First-principles data

Calculations on In6GaAs2PSb4 (Cm) with r²SCAN yield a ΔHf of -0.27 eV/atom.
With PET-MAD-S 1.6 (machine-learned potential), we obtain for Ba6Mg6As5PH6 (P31m) a shear sound speed (polycrystalline) of 2.477 km/s and a Debye temperature ΘD from the average sound velocity of 289.5 K.
Calculations on a nanosheet of ordered ZrS1.25Se0.25Te0.5 (Pm) (2 layers) with LDA yield a calculated Eg of 0.00 eV.
With BEEF-vdW, we obtain for ordered InGaTe1.5S1.5 (Cm) a ΔHf of -0.42 eV/atom.
With r²SCAN+D4, we obtain for P substituting for S in Zn4S2SeTe (P-4m2) (1 in 8) a substitution energy E_sub of 2.10 eV.
Calculations on Sb-site Pb (PbSb) in SnSb3 (tin antimonide) (R-3m) (1 in 24) with GGA-PBEsol yield a DOS near EF (about ±0.4 eV) of 0.443 states/eV per atom.
With MEAM (force field), we obtain for the (10-11) surface of V4Pt (R-3m) (10.5 Å film) a surface formation energy of 2.84 J/m^2.
Calculations on Bi substituting for Te (site 4 of 5) in Hg3Zn2Te5 (Cm) (1 in 15) with HSE yield a calculated maximum gap around the Fermi energy of 0.413 eV and a calculated energy gap between occupied and unoccupied states of 0.000 eV.